Q: What does RPBE give for La₃Pd₄Ge₄ (lanthanum palladium germanide) (Immm, No. 71)?
A: The E_ads(H) from RPBE is -0.365 eV, the ΔE_ads(CO) at the RPBE level is -0.90 eV and the RPBE adsorption energy of H relative to that of CO is 0.53 eV.

Task: estimate the HSE06 hybrid DFT result for FeKSiO₄ (P31c, No. 159).
Answer: site magnetic moment (max.) 3.83 μB, μ_0M_s 0.00 T and min(E_non-FM) − EFM -8 meV per magnetic atom

Task: estimate the HSE06 hybrid DFT result for ZnBeSe₂ (zinc beryllium selenide) (I4̄2d, No. 122).
Answer: computed VBM–CBM gap 3.58 eV

Q: What does r2SCAN meta-GGA give for LuPr₁₅I₁₆O₈₀ (C2, No. 5) (remark: 4f moments left out)?
A: The net magnetic moment μ is 0.00 μB/atom.